Calculated properties

According to r2SCAN + transition-state theory with r2SCAN vibrations, V_W at C11b WSi2(112) surfaces terminated by Si (lowest-energy surface reconstruction found within the (1×1) cell) (remark: this method missed its lab check on pure metals' adatoms; its lowest form is Si vacancy plus W vacancy plus Si adatom; a lower path may exist; may depend on the cell's size; this form of the face wouldn't be stable in equilibrium; may not be converged with the cell's size; an unusually large prefactor, for which the harmonic approximation is untested) has a log10 of the surface diffusion coefficient for mass transport times layer thickness, δD_s in cm³/s, at 100 °C across [11-1] for the stoichiometric crystal of -84.0, a log10 of the surface diffusion coefficient for mass transport times layer thickness, δD_s in cm³/s, at 300 °C across [11-1] for the stoichiometric crystal of -56.7 and a log10 of the surface diffusion coefficient for mass transport times layer thickness, δD_s in cm³/s, at 400 °C across [11-1] for the stoichiometric crystal of -49.2.